Simulation summary

DFT-r2SCAN gives an In atom (bonded to 4 O; to 5 O without the defect; 3.79 Å from the defect) at an O vacancy holding one H (charge +1; as H on metal; the missing O was bonded to 1 In, 1 Ga and 1 Zn; nearest metals Ga at 1.6 Å, Zn at 2.1 Å, In at 2.5 Å, Zn at 3.0 Å and In at 3.6 Å) in underdense amorphous InGaZnO4 of density 5.24 g/cm³ (remark: such values missed their lab check, which had only other elements; a learned potential made the glass) a QCC C_Q for In-115 of 216 MHz and an EFG tensor asymmetry of 0.62.